DFT results

| Compound | Space group | observed | Method | High-frequency dielectric constant |
|---|---|---|---|---|
| MgAl₂O₄ spinel | Fd3̄m | electronic permittivity 3 (square of refractive index) | hybrid DFT (HSE06) | 2.87 |
| trirutile-type MgTa₂O₆ | - | - | DFT-PBEsol | 5.14 |